First-principles data

We ran r2SCAN on Bi segregated at the Σ7 (321)[-111] symmetric tilt grain boundary in fcc Al (ground-state solute position, one solute per 1.19 nm² of boundary) and found that its shortest Bi-Al distance from the solute is 2.97 Å, its Bader charge of the Bi solute is -0.55 e and its Voronoi volume of the Bi solute is 21.5 Å³.